We ran WC on LuSc7Te (P-6) (remark: doubtful: it includes the strain energy of another functional's geometry) and found that its energy of mixing from Lu8Te and Sc8Te in the P-62m structure is 7.865 meV/atom.